Calculations on intermetallic Pt4Pd6LiZn (I4/mmm) with DFT-r2SCAN yield a formation energy of -0.21 eV/atom. With DFT-PBEsol, we obtain for the gallium aluminum oxide Ga2Al3O8 (C2/m) a volume of 9.8 Å³/atom. Calculations on Be2SnGeP4 (I-4) with DFT-PBEsol (remark: doubtful) yield a mean electronic relative permittivity of 11.13 and a long-wavelength refractive index (mean over directions) of 3.336. Calculations on Cd2GeSiP4 (I-4) with DFT-PBEsol yield a hole mass (harmonic mean over directions) of 0.234 m_e, a shear modulus (Hill average) of 38.59 GPa, a Young's modulus (Hill average) of 99.36 GPa, an elastic constant C11 of 116.6 GPa, an elastic constant C12 of 58.38 GPa and an elastic constant C13 of 62.24 GPa.